[DD-RSH-CAM with spin-orbit coupling] trigonal CaSn2N2 [No. 164]: computed DD-RSH-CAM minimum direct gap minus fundamental gap = 0.02 eV
[DFT (r2SCAN)] SrGa [Cmcm]: ρ_calc = 4.18 g cm⁻³, energy relative to competing phases = 24 meV/atom, energy of cohesion = 2.79 eV per atom, DOS(EF) = 0.80 per eV per atom
[r²SCAN+rVV10] monoclinic TaTeSe [No. 8]: ρ_calc = 8.66 g cm⁻³, energy of cohesion = 5.17 eV per atom, DOS(EF) = 0.40 per eV per atom
[DFT (r2SCAN)] Fe4ZnB4 [Immm]: orientationally averaged coefficient of linear thermal expansion αL at room temperature from fully quasiharmonic r²SCAN calculations = 9.0 ×10⁻⁶ K⁻¹, percentage of the positive CTE contribution offset by negative-Grüneisen modes at room temperature (r2SCAN) = 0.0 %